Simulation summary

At the r2SCAN level, Hf5MoC4N2 (C2/m, no. 12) (on the lattice of Hf5ZrC4N2) shows a mean distance to the nearest neighbour of 2.268 Å and a mean distance from the Mo site to its 6 nearest neighbours of 2.309 Å. According to LAK, lutetium scandium silicide (LuScSi) (I4/mmm, no. 139) (-3% biaxial strain in the (001) plane, other dimensions held) has a density of states within about 0.2 eV of the Fermi level of 0.923 states/eV per atom. At the PET-MAD-S 1.6 (machine-learned potential) level, Y5AgSe8 (I-4) shows a lowest optical phonon at the zone centre (negative if imaginary) of 26.31 cm⁻¹. At the HSE06+D3 level, C12H14N4O2 (P21/c) shows a calculated band gap of 4.21 eV.